Calculated properties

Within r2SCAN, Ti2CuCd in P4mm is found to have a DOS(EF) of 0.337 per eV per atom.
DyNiSi in Pnma was studied in r2SCAN, where its DOS(EF) equals 0.575 per eV per atom.
trigonal TaSeS in #156 was studied in r2SCAN+D4, where its DOS(EF) equals 0.54 per eV per atom.
Within r2SCAN+rVV10, monoclinic La8Ca3N9H2 in #12 is found to have a DOS(EF) of 0.167 per eV per atom.
Within PBE, CuZn2Te3 in Cmc21 is found to have a DOS(EF) of 0.51 per eV per atom.
tetragonal TcLaSi in #129 was studied in r2SCAN, where its DOS(EF) equals 0.53 per eV per atom.